First-principles data

## tetragonal P42/nmc phase of HfO<sub>2</sub> with Y (6.25% of cation sites) and Ti (3.12% of cation sites), charge-balanced by vacancies on 1.56% of the O sublattice, stress-free, Hf<sub>29</sub>Y<sub>2</sub>TiO<sub>63</sub> SQS supercell, one configuration
LDA results
remark: not checked against measurements
shortest edge length of the pseudo-cubic unit cell: 5.028 Å
intermediate pseudocubic lattice constant: 5.028 Å
largest pseudocubic lattice parameter: 5.075 Å

## decomposition of adsorbed Ir(CO)<sub>4</sub> to adsorbed Ir(CO)<sub>3</sub> and adsorbed CO on the Ir(111) surface
rev-vdW-DF2 results
remark: this method missed its lab check; a ligand is bound by another atom than usual
activation barrier relative to the adsorbed reactant: 0.08 eV

## Hf(NEt2)4 adsorbed on amorphous SiO2 with 4.1 OH per nm², coverage 0.34 per nm², reacted: HfC16H41N4 (with H from the surface, on O)
ωB97M-V//r2SCAN+rVV10 results
remark: the same calculation in r2SCAN+rVV10 missed its lab check; one small patch, and a learned potential made the glass; the surface is metastable, as it has a lower form; other products may be lower
energy of reactive adsorption from the gas phase, negative for exothermic adsorption: -2.54 eV

## CHCHCHCHC adsorbed on Al/Ni-terminated NiAl(110)
rev-vdW-DF2 results
Bader charge on the adsorbate (net): -1.87 e
ΔΦ<sub>ads</sub> at an area of 0.94 nm² per adsorbate: -0.63 eV
highest adsorbate normal-mode frequency (harmonic approximation): 3075 1/cm

## OH-terminated amorphous Al<sub>2</sub>O<sub>3</sub> (7.2 OH nm⁻²), reaction O-H* + AlMe2(OiPr) → O-AlMe2* + iPrOH (AlMe2(OiPr) = isopropoxodimethylaluminium), surface cell area 1.11 nm², p = 10 Pa
transition-state theory on rev-vdW-DF2//r2SCAN+rVV10 results
remark: this method missed its lab check on sticking probabilities; an unconfirmed saddle; includes a surface proton's move; one patch of a glass that a learned potential made; the slab has a lower form; with estimated vibrations
log10 of the net turnover frequency in s⁻¹ at 150 °C, neglecting competing reactions: 4.4
log10 of the net turnover frequency in s⁻¹ at 250 °C, neglecting competing reactions: 4.3
log10 of the net turnover frequency in s⁻¹ at 350 °C, neglecting competing reactions: 4.3
log10 of the net turnover frequency in s⁻¹ at 450 °C, neglecting competing reactions: 4.3

## gas-phase reaction InMe2(NMe2) → InMe2 + NMe2
a collision-limit estimate on PBE0-D3(BJ) results
remark: not checked against measurements
log₁₀ of the upper-bound high-pressure-limit rate coefficient in s⁻¹ at 200 °C: -7.7
log₁₀ of the upper-bound high-pressure-limit rate coefficient in s⁻¹ at 300 °C: -2.9
log₁₀ of the upper-bound high-pressure-limit rate coefficient in s⁻¹ at 400 °C: 0.5

## NbPdSi (Pnma), at the r2SCAN equilibrium geometry, lattice constants ordered b < a < c
HSE06 results
a-axis ρ₀λ figure of merit in the constant-mean-free-path approximation: 17.8 ×10⁻¹⁶ Ω m²
b-axis ρ₀λ figure of merit in the constant-mean-free-path approximation: 21.9 ×10⁻¹⁶ Ω m²
ρλ along the c axis at constant λ: 18.1 ×10⁻¹⁶ Ω m²
resistivity-mean free path product ρλ in the constant-λ approximation (from the orientationally averaged conductivity): 19.1 ×10⁻¹⁶ Ω m²

## HCOOH* → HCOO* + H* on Cp-precovered Mo(110) (2.3 Cp/nm²), slab area 1.75 × 10⁻¹⁴ cm² per cell
optB88-vdW//rev-vdW-DF2 results
remark: the same calculation in rev-vdW-DF2 missed its lab check on clean surfaces' barriers
activation barrier relative to the adsorbed reactant: 0.53 eV
activation energy of the reverse reaction from the separately adsorbed products: 1.83 eV

## gaseous HfCl2I, name: dichloroiodohafnium
ωB97X-D3(BJ) results
harmonic vibrational frequency of mode 1 of 6 (ascending order): 46 1/cm
harmonic vibrational frequency of mode 2 of 6 (ascending order): 60 1/cm
harmonic vibrational frequency of mode 3 of 6 (ascending order): 83 1/cm
harmonic vibrational frequency of mode 4 of 6 (ascending order): 216 1/cm
harmonic vibrational frequency of mode 5 of 6 (ascending order): 382 1/cm
harmonic vibrational frequency of mode 6 of 6 (ascending order): 394 1/cm

## gaseous WH, name: tungsten monohydride
B2GP-PLYP-D3(BJ)//ωB97X-D3(BJ) results
remark: not checked against measurements; includes a large, rough spin-orbit shift
vertical ionization potential: 7.91 eV
adiabatic ionisation energy: 7.90 eV

## 4H-SiC, H–O defect pair (H<sub>i</sub>–O<sub>i</sub>), 4H polytype, charge +1, on the C site with 4 Si at 1.88 to 1.90 Å, atom: O with 1 C at 1.42 Å and 2 Si at 1.75 Å, part of the defect
r2SCAN results
net Bader charge on O in the ground state: -1.50 e

## clean (0001) surface of β-Si<sub>3</sub>N<sub>4</sub>, surface N atom (bonded to 2 Si, and to Al of the adsorbate; 0.4 Å below the adsorbate-free surface's top heavy atom; one of 3 alike) beside reacted AlCl3 (split into Al (on N) and 3 × Cl (on Si)), at a coverage of 0.67/nm²
r2SCAN on r2SCAN+rVV10 geometries results
remark: the surface is metastable, as it has a lower form; other products may be lower
N Bader charge (ground state): -2.29 e
QTAIM charge of N in the presence of the core hole, including the hole's charge: -1.71 e

## MoO<sub>2</sub>(NH<sub>3</sub>)Cl<sub>2</sub>* → MoO<sub>2</sub>Cl<sub>2</sub>* + NH<sub>3</sub>* on the Mo/N-terminated β-Mo<sub>2</sub>N(001) surface
rev-vdW-DF2 results
length of the breaking Mo-N bond in the transition state: 3.62 Å
magnitude of the TS imaginary frequency with the slab atoms held fixed: 60 1/cm
q<sub>ads</sub>(TS), net Bader charge: -1.56 e
zero-point vibrational energy correction to the forward reaction barrier: -0.07 eV

## an extra Ca atom in hydrogenated amorphous silicon nitride (SiN:H) with 20% H, mean over cells' lowest sites
HSE06 on r2SCAN geometries results
remark: not checked against measurements; the glass is a bond-switching model; the guest binds to a flaw of the glass in some cells; a charge between them is left out, as it didn't stay on the guest
transition level ε(2+/0) measured from the VBM: 2.41 eV

## AlHF(ads) → AlF(ads) + H(ads) on the Ru(0001) surface
harmonic transition-state theory on rev-vdW-DF2 results
remark: this method missed its lab check on barriers
log10 k<sub>b</sub> (s⁻¹ per site, unit coverages) at 300 °C: 12.3

## c-In<sub>2</sub>O<sub>3</sub>, Mg–vacancy defect pair (Mg<sub>In</sub>–v<sub>O</sub>), charge +2, spin 1/2, on the In site with 6 O at a mean 2.19 Å, about C1 symmetry, nucleus: O with 1 Mg at 2.03 Å and 2 In at 2.26 to 2.27 Å, with the most spin
HSE06 results
oxygen-17 hyperfine interaction tensor eigenvalue closest to zero: 42.1 MHz
intermediate-magnitude principal value of the ¹⁷O hyperfine tensor: 44.1 MHz
¹⁷O HFC principal value A<sub>ii</sub> (greatest in magnitude): -247 MHz
core contribution to the ¹⁷O Fermi contact term: 84.2 MHz

## non-crystalline InGaZnO<sub>4</sub>, O atom (bonded to 1 In, 1 Ga and 1 Zn; 1.70 Å from the defect) at interstitial H (charge +1; as a hydroxyl; nearest metals Ga at 2.4 Å, Ga at 2.5 Å, In at 2.5 Å, In at 2.6 Å and Zn at 3.3 Å)
LAK on r2SCAN geometries results
remark: such values missed their lab check; a learned potential made the glass; the sign means little, as η is near 1
oxygen-17 quadrupolar coupling C_Q: -3.86 MHz

## Si dangling bond (Si₂Ge back-bonds) near the interface of HfO<sub>2</sub>/SiO<sub>2</sub> with Si<sub>0.5</sub>Ge<sub>0.5</sub>(001) strained to the Si lattice, 0.6 Å into the Si0.5Ge0.5 from interface 4, the lower (001) face of Si0.5Ge0.5 against SiO2, total charge 0, reaction: Si• + H2 → Si-H + H
HSE06 results
remark: one path at one site in one model; the released atom ends up bonded, not free; the products have a lower arrangement; this method missed its lab check
relative energy of the final state (zero: separated neutral dangling bond and H<sub>2</sub> gas molecule): 0.56 eV

## a free-standing (111) film of 2 cation layers cut from polar orthorhombic (Pca21) ZrO2, polar axis c, with 1 × (F⁻ added on the positive face and O replaced by F on the negative face) per 46 Å² cell
r2SCAN on r2SCAN+rVV10 geometries results
remark: not checked against measurements
surface energy γ (mean of both faces, relative to the crystal and free HF and H2O at 0 K): 0.76 J/m²
total energy referenced to the monoclinic (P21/c) bulk crystal and isolated HF and H<sub>2</sub>O at T = 0 K: 590.4 meV per cation
E(parent bulk) − E(monoclinic P21/c bulk): 50.0 meV per cation
energy change relative to the clean slab per surface charge pair added, with HF uptake and H<sub>2</sub>O release (negative if favourable): -2.703 eV
vacuum level offset ΔE<sub>vac</sub> (positive polar face minus negative polar face): 0.57 eV

## a-In–Ga–Zn–O with cation ratio In:Ga:Zn = 2:1:2, Ga atom (bonded to 4 O; 2.33 Å from the defect) at interstitial H (charge +1; as a hydroxyl; nearest metals Ga at 2.3 Å, Ga at 2.3 Å, Zn at 2.7 Å, In at 2.8 Å and Zn at 3.0 Å)
r2SCAN results
remark: such values missed their lab check; a learned potential made the glass
gallium-71 quadrupolar coupling C_Q: -12.8 MHz
EFG asymmetry parameter η: 0.50

## one Nb atom on free-standing monolayer GaS with one S vacancy in the upper face
HSE06+rVV10 on r2SCAN+rVV10 geometries results
remark: not checked against measurements; the atom pulls one of the sheet's from its place; leaving the opening costs more
through-plane migration barrier across the sheet from the deepest site: 3.15 eV

## the reaction Rh(cod)(Cp)* + O* → Rh(cyclo[CCHCHCHCH])(cod)* + OH* on Rh(111) precovered with 5.1 O per nm², 1.57 nm² cell, cod: 1,5-cyclooctadiene
harmonic transition-state theory on r2SCAN+rVV10//rev-vdW-DF2 results
remark: the same calculation in rev-vdW-DF2 missed its lab check on clean surfaces' barriers; the barrier may be too high, as the path starts above the reactants' lowest state; a lower path, on which other bonds change too, may exist; the slab's lower magnetic state isn't used; may be too fast, as any rise to the separated fragments isn't counted
log10 of the forward rate constant in s⁻¹ at 200 °C, per site at unit coverages: -2.3
log10 of the forward rate constant in s⁻¹ at 300 °C, per site at unit coverages: 0.4
log10 of the forward rate constant in s⁻¹ at 400 °C, per site at unit coverages: 2.2

## GaN, Si incorporated on the N sublattice, total spin moment of 0 μB in the +3 charge state and 1 μB in the +2 charge state
HSE06 results
remark: it has rearranged away from the named sites; one charge is never the lowest (negative U); the same atoms are lower as another defect; from an extrapolated curve; such barriers missed their lab check, and real ones can be far lower
height of the crossing point above the initial-state minimum in the configuration coordinate diagram, electron capture at q = +3: 0.50 eV

## W in place of one Al atom 4.7 Å below the Al(111) surface
rev-vdW-DF2 results
remark: this method missed its lab check on pure metals
substitutional formation energy E<sub>form</sub> (W supplied by solid tungsten, Al removed to solid aluminum): -0.35 eV